{"compound": "(100) tetragonal Li2MgTiO4 surface", "space_group": "No. 119", "system": "10.1 Å thick", "method": "r2SCAN+D3(BJ)-ATM", "surface energy [J/m2]": 1.05}
{"compound": "(001) tetragonal Nb2Mo surface", "space_group": "No. 139", "system": "4.9 Å thick", "method": "MS-B86bl", "remark": "doubtful: it includes the strain energy of another functional's geometry", "surface energy [J/m2]": 2.55}
{"compound": "(001) monoclinic OsBiSe surface", "space_group": "No. 14", "system": "12.0 Å thick", "method": "PET-OMat-S (machine-learned potential)", "surface energy [J/m2]": 0.92}
{"compound": "(110) tetragonal VMo8 surface", "space_group": "No. 139", "system": "13.2 Å thick", "method": "DFT-PBEsol", "surface energy [J/m2]": 3.07}
{"compound": "(11-20) rhombohedral HfTaVC2 surface", "space_group": "No. 160", "system": "6.2 Å thick", "method": "DFT-r2SCAN", "surface energy [J/m2]": 3.23}
{"compound": "Nb3MoRu", "space_group": "Cmcm", "system": "(010) surface, 16.1 Å film", "method": "vdW-DF-cx", "remark": "doubtful: it includes the strain energy of another functional's geometry", "surface energy [J/m2]": 3.36}
{"compound": "(110) cubic MgTaIrZn surface", "space_group": "No. 216", "system": "4.4 Å thick", "method": "DFT-r2SCAN", "surface energy [J/m2]": 1.67}
{"compound": "(110) monoclinic Pd7Al3 surface", "space_group": "No. 12", "system": "7.7 Å thick", "method": "MEAM (force field)", "surface energy [J/m2]": 1.71}
{"compound": "(101) tetragonal IrCoGe4 surface", "space_group": "No. 123", "system": "13.3 Å thick", "method": "DFT-r2SCAN", "remark": "doubtful: the cells may differ in a second way, such as a distortion that only some of them made, so their differences needn't come from the stated change", "surface energy [J/m2]": 0.89}
{"compound": "(100) tetragonal ordered GaAs0.8Sb0.2 surface", "space_group": "No. 82", "system": "4.5 Å thick", "method": "PET-OMat-S+D3(BJ) (machine-learned potential)", "surface energy [J/m2]": 1.05}
{"compound": "(110) cubic RhAuCuZn surface", "space_group": "No. 216", "system": "10.6 Å thick", "method": "HSE12s", "remark": "doubtful: it includes the strain energy of another functional's geometry", "surface energy [J/m2]": 1.42}
{"compound": "Cs2NaVO4", "space_group": "P21/m", "system": "(010) surface, 9.2 Å film", "method": "DFT-r2SCAN", "surface energy [J/m2]": 0.40}
{"compound": "(100) triclinic Na3LiWO5 surface", "space_group": "No. 2", "system": "10.4 Å thick", "method": "PET-OMAD-S (machine-learned potential)", "surface energy [J/m2]": 0.91}
{"compound": "(001) orthorhombic VW surface", "space_group": "No. 74", "system": "17.4 Å thick", "method": "mBEEF", "remark": "doubtful: it includes the strain energy of another functional's geometry", "surface energy [J/m2]": 3.06}
{"compound": "(100) tetragonal CaTi2Ga4 surface", "space_group": "No. 139", "system": "10.2 Å thick", "method": "DFT-r2SCAN", "surface energy [J/m2]": 1.49}
{"compound": "(100) tetragonal YCu4Zn2 surface", "space_group": "No. 139", "system": "12.7 Å thick", "method": "r2SCAN+SOC", "remark": "doubtful: it includes the strain energy of another functional's geometry", "surface energy [J/m2]": 1.55}
{"compound": "(001) monoclinic HfVO4 surface", "space_group": "No. 14", "system": "4.9 Å thick", "method": "SevenNet-0 (machine-learned potential)", "surface energy [J/m2]": 0.95}
{"compound": "Ta3W2Mo2", "space_group": "P-1", "system": "(010) surface, 17.9 Å film", "method": "r2SCAN+SOC", "remark": "doubtful: it includes the strain energy of another functional's geometry", "surface energy [J/m2]": 3.47}
{"compound": "(110) tetragonal LaY4Al5 surface", "space_group": "No. 123", "system": "10.2 Å thick", "method": "PET-OMat-S (machine-learned potential)", "surface energy [J/m2]": 0.98}
{"compound": "(100) tetragonal ordered In0.6Ga0.4Te surface", "space_group": "No. 139", "system": "8.6 Å thick", "method": "DFT-PBEsol", "surface energy [J/m2]": 0.34}
{"compound": "(110) tetragonal RuPt4Pd surface", "space_group": "No. 123", "system": "3.9 Å thick", "method": "DFT-PBEsol", "surface energy [J/m2]": 2.38}
{"compound": "Ag3CuAl3", "space_group": "I4mm", "system": "(110) surface, 4.2 Å film", "method": "HISS", "remark": "doubtful: it includes the strain energy of another functional's geometry", "surface energy [J/m2]": 0.95}
{"compound": "(010) monoclinic Hf2Ta3Si4 surface", "space_group": "No. 14", "system": "10.2 Å thick", "method": "DFT-PBEsol", "surface energy [J/m2]": 2.77}
{"compound": "(100) orthorhombic CaPdBi surface", "space_group": "No. 62", "system": "11.1 Å thick", "method": "DFT-HSE06", "remark": "doubtful: it includes the strain energy of another functional's geometry", "surface energy [J/m2]": 0.79}
{"compound": "rhombohedral Mo2C (molybdenum hemicarbide)", "space_group": "No. 166", "system": "(11-20)-oriented surface, 10.4 Å thick", "method": "DFT-PBEsol", "surface energy [J/m2]": 3.60}
{"compound": "cubic PdSe2 (palladium diselenide)", "space_group": "No. 205", "system": "(010)-oriented surface, 15.0 Å thick", "method": "OFR2", "remark": "doubtful: it includes the strain energy of another functional's geometry", "surface energy [J/m2]": 0.33}
{"compound": "(100) tetragonal ordered Zr0.5Ti0.5O2 surface", "space_group": "No. 113", "system": "7.1 Å thick", "method": "DFT-PBEsol", "surface energy [J/m2]": 1.05}
{"compound": "(100) orthorhombic BaCaCdAs2 surface", "space_group": "No. 36", "system": "6.6 Å thick", "method": "TM", "remark": "doubtful: it includes the strain energy of another functional's geometry", "surface energy [J/m2]": 0.95}
{"compound": "CaRuCuSi2", "space_group": "I-4m2", "system": "(100) surface, 11.9 Å film", "method": "DFT (LDA)", "remark": "doubtful: it includes the strain energy of another functional's geometry", "surface energy [J/m2]": 1.66}
{"compound": "(110) tetragonal Ta5Mn4Fe surface", "space_group": "No. 123", "system": "8.6 Å thick", "method": "DFT-r2SCAN", "remark": "doubtful", "surface energy [J/m2]": 2.88}
{"compound": "(101) tetragonal Sc4Zn surface", "space_group": "No. 139", "system": "12.7 Å thick", "method": "PET-OMat-S (machine-learned potential)", "surface energy [J/m2]": 1.23}
{"compound": "(11-20) hexagonal AuGa surface", "space_group": "No. 194", "system": "5.8 Å thick", "method": "r2SCAN+SOC", "remark": "doubtful: it includes the strain energy of another functional's geometry", "surface energy [J/m2]": 0.85}